First-principles data

SnGe2O6 (space group C2/c), vanadium on the Sn site, 1 in 4
functional: r²SCAN+D3(BJ)
net spin magnetisation per cell: 1 Bohr magnetons
maximum local spin moment: 0.750 Bohr magnetons